Computed values

r2SCAN+rVV10 shifted to the HSE06 gap run on elpasolite Cs2NaGdBr6 finished: static refractive index n(0) = 1.71, high-frequency dielectric constant = 2.92, index of refraction n for 589 nm light = 1.74, Abbe coefficient = 41, direct absorption onset at α = 1 μm⁻¹ = 5.33 eV, calculated absorption onset relative to the band gap = 0.07 eV
r2SCAN shifted to the HSE06 gap run on Sc3O3(AsO4) in R3m finished: static refractive index n(0) = 1.81, high-frequency dielectric constant = 3.28, index of refraction n for 589 nm light = 1.84, long-wavelength Δn = 0.007, Δn(589 nm) = 0.007, Abbe coefficient = 45
r2SCAN shifted to the HSE06 gap run on Sr2V2O4(SeO3)3 in P2_1/c finished: static refractive index n(0) = 1.90, high-frequency dielectric constant = 3.61, index of refraction n for 589 nm light = 1.95, long-wavelength Δn = 0.127, Δn(589 nm) = 0.142, Abbe coefficient = 27
r2SCAN+rVV10 shifted to the HSE06 gap run on Tl3NdSb2Se6 in C2/m finished: static refractive index n(0) = 3.73, high-frequency dielectric constant = 13.9, index of refraction n for 589 nm light = 5.07, long-wavelength Δn = 0.060, Δn(589 nm) = 0.243, direct absorption onset at α = 1 μm⁻¹ = 1.52 eV
r2SCAN+U shifted to the HSE06 gap run on Sr2UZrO6 (strontium uranium zirconium oxide) in P2_1/c finished: static refractive index n(0) = 2.00, high-frequency dielectric constant = 4.00, index of refraction n for 589 nm light = 2.05, long-wavelength Δn = 0.011, Δn(589 nm) = 0.015, Abbe coefficient = 23
r2SCAN+U+rVV10 shifted to the HSE06 gap run on TlMoHCl6 in P1 finished: static refractive index n(0) = 2.06, high-frequency dielectric constant = 4.23, index of refraction n for 589 nm light = 2.29, long-wavelength Δn = 0.219, Δn(589 nm) = 0.555, direct absorption onset at α = 1 μm⁻¹ = 2.19 eV
r2SCAN shifted to the HSE06 gap run on Li3GdSb2 (lithium gadolinium antimonide) in P-3m1 finished: static refractive index n(0) = 3.70, high-frequency dielectric constant = 13.7, index of refraction n for 589 nm light = 3.76, long-wavelength Δn = 0.055, Δn(589 nm) = 0.392, direct absorption onset at α = 1 μm⁻¹ = 0.96 eV
r2SCAN shifted to the HSE06 gap run on PdPtF6 (palladium platinum fluoride) in R-3 finished: static refractive index n(0) = 1.90, high-frequency dielectric constant = 3.59, index of refraction n for 589 nm light = 1.97, long-wavelength Δn = 0.054, Δn(589 nm) = 0.066, Abbe coefficient = 16
r2SCAN+rVV10 shifted to the HSE06 gap run on C8H8N2O4S2 in P-1 finished: static refractive index n(0) = 1.73, high-frequency dielectric constant = 2.99, index of refraction n for 589 nm light = 1.76, long-wavelength Δn = 0.207, Δn(589 nm) = 0.233, Abbe coefficient = 30
r2SCAN shifted to the HSE06 gap run on NaTbS2 (sodium terbium sulfide) in R-3m finished: static refractive index n(0) = 2.21, high-frequency dielectric constant = 4.89, index of refraction n for 589 nm light = 2.32, long-wavelength Δn = 0.114, Δn(589 nm) = 0.141, Abbe coefficient = 16
r2SCAN+rVV10 shifted to the HSE06 gap run on C7H11NOS in P-1 finished: static refractive index n(0) = 1.71, high-frequency dielectric constant = 2.92, index of refraction n for 589 nm light = 1.73, long-wavelength Δn = 0.075, Δn(589 nm) = 0.081, Abbe coefficient = 49
r2SCAN+U shifted to the HSE06 gap run on Li6CoFe(CO3)2(PO4)2 in Pm finished: static refractive index n(0) = 1.64, high-frequency dielectric constant = 2.70, index of refraction n for 589 nm light = 1.66, long-wavelength Δn = 0.086, Δn(589 nm) = 0.090, Abbe coefficient = 59